First-principles data

Formula	Case	Theory	Remark	Result
Cl_Si at the coincidence-site interface between C54 TiSi2(001) and TiN(111) terminated by N	one solute atom per 1.38 nm², matched at 7:19 surface cells, rotated by 4.2°, TiN strained by -3.1% and -3.6%, with a the shortest axis and c the longest	RPBE	not checked against measurements; an idealized interface, with no sites tried inside the TiN; may depend strongly on the coverage	segregation energy at the most stable site, relative to a substitutional site in bulk TiSi2 (negative = favorable segregation) -1.86 eV
Si→Al substitution at the coincident-site-lattice interface of C54 TiSi2(001) and 2H (wurtzite) AlN(000-1) with N termination	substituting for Si 0.8 Å from the interface plane, one solute atom per 0.79 nm², matched at 4:9 surface cells, rotated by 0.1°, AlN strained by 2.5% and 1.9%, with a the shortest axis and c the longest	DFT (r2SCAN)	not checked against measurements; an idealized interface, with no sites tried inside the AlN	solute segregation energy, referenced to a substitutional site in bulk TiSi2 (negative values favour segregation) -0.58 eV